First-principles data

r²SCAN+rVV10 run on wurtzite CdS in P63mc, interstitial iron finished: minimum Fe–S interatomic distance in charge state +2 = 2.27 Å, minimum Fe–S interatomic distance in charge state +1 = 2.26 Å